Simulation summary

1. Sc2Ru3Al in Cmmm, (100) surface, 10.8 Å film: PET-MAD-S 1.6 (machine-learned potential) surface energy 2.26 J/m2
2. Cu3 Ni7 in C2/m, No. 12, (110) surface, 10.1 Å thick film: PET-OMat-S (machine-learned potential) surface energy 2.31 J/m2